## the second transition state in the aqueous cleavage of the Si-O bond of SiH(OSiH3)2-OSiH3 (a cluster model of hydrogen silsesquioxane) by HF2⁻, 3 further explicit waters, etchant at 1 mol/L, associative path; at this point: 2 H transfers
ωB97M-V/SMD//B3LYP-D4 results
WBI of the Si–O bond to the leaving group: 0.67
IAO partial charge of the central Si: 1.66 e
partial charge on the leaving oxygen from intrinsic atomic orbital analysis: -1.00 e

## Si(OH)3-OSi(OH)2F + H3O⁺ (aq), TS3 of acid hydrolysis of Si-O, SiO2 cluster model, 3 further explicit waters, etchant at 1 mol/L, associative path; at this point: Si-O breaks and H transfer
ωB97M-V/SMD//B3LYP-D4 results
remark: a structure keeps a stray imaginary mode
WBI of the Si–O bond to the leaving group: 0.32
IAO partial charge of the central Si: 1.90 e
partial charge on the leaving oxygen from intrinsic atomic orbital analysis: -0.86 e